{"compound": "Y2Cr2O7", "space_group": "I41/a", "method": "HSE06 with spin-orbit coupling where it matters, at 300 K", "remark": "without spin-orbit coupling", "m*_DOS,h (HSE06) [m_0]": 7.77}
{"compound": "zinc monoarsenide", "space_group": "Pbca", "method": "HSE", "formation energy per atom [eV atom⁻¹]": -0.21}
{"compound": "BaTh5P4", "space_group": "P-3m1", "method": "GGA-PBEsol", "volume per atom [Å³ per atom]": 28.5}
{"compound": "K2GaAlSe4", "space_group": "C2/c", "method": "r²SCAN", "ρ_calc [g cm⁻³]": 3.58, "decomposition energy (negative if stable) [meV per atom]": 0, "atomisation energy per atom [eV atom⁻¹]": 3.53}
{"compound": "PtSe", "space_group": "P42/mmc", "method": "G0W0 from HSE06 with spin-orbit coupling", "signed inversion gap at the G0W0 level (negative when bands are inverted) [eV]": 1.32, "G0W0 class margin [eV]": 1.32}
{"compound": "ordered Zr0.75Ti0.25Ta4N6", "space_group": "P312", "method": "r²SCAN", "volume per atom [Å³ per atom]": 11.2}
{"compound": "δ′-LiAl3", "method": "r2SCAN, for the best-conducting or the mean polarisation", "energy ħω_pl of the lowest plasma resonance (highest-conductivity or mean polarisation) [eV]": 14.81}
{"compound": "ZnSc3N2", "space_group": "P63/mmc", "method": "r²SCAN", "volume per atom [Å³ per atom]": 14.3}
{"compound": "Heusler Fe2TiGe", "method": "r²SCAN", "formation energy per atom [eV atom⁻¹]": -0.29}
{"compound": "ordered Sn0.125Ge0.875B3", "space_group": "Cm", "system": "(130)-oriented surface", "method": "r²SCAN", "remark": "may be polar", "surface energy [J/m^2]": 2.06}
{"compound": "Ga2SnSe3", "space_group": "P3m1", "method": "r2SCAN+rVV10", "volume per atom [Å³ per atom]": 27.0}
{"compound": "MgVO2", "space_group": "R-3m", "system": "temperature: 300", "method": "r2SCAN+U", "Γ_4ph/Γ_total of heat-carrying phonons at 300 K (r2SCAN+U, BTE) [%]": 14.9, "MFP above which phonons contribute half of κ_L at 300 K from the Boltzmann transport equation with r²SCAN+U [nm]": 35.9}
{"compound": "DyCu2P2", "space_group": "P-3m1", "method": "r²SCAN", "ρ_calc [g cm⁻³]": 6.98, "decomposition energy (negative if stable) [meV per atom]": -17, "DOS at E_F [per eV per atom]": 0.44}
{"compound": "MgAl2Zr6N9", "space_group": "R3m", "method": "r2SCAN, from the optical spectrum", "ω_p,intra [eV]": 4.70}
{"compound": "marcasite FeTe2", "space_group": "Pnnm", "system": "temperature: 300, carriers: electrons, doping: 19", "method": "AMSET, without screening, in r2SCAN with spin-orbit coupling", "AMSET electron drift mobility at T = 300 K [cm² V⁻¹ s⁻¹]": 54, "Seebeck coefficient calculated with AMSET at 300 K and an electron concentration of 10¹⁹ cm⁻³ [uV/K]": -374, "maximum n-type power factor at 300 K (AMSET) [μW/(cm K²)]": 28.3, "measured": "electron mobility = 1 cm²/(V s) (orthorhombic)"}
{"compound": "NbRuB2", "space_group": "Pmc21", "method": "GGA-PBEsol", "ρ_calc [g cm⁻³]": 8.62, "decomposition energy (negative if stable) [meV per atom]": 109, "DOS at E_F [per eV per atom]": 0.52}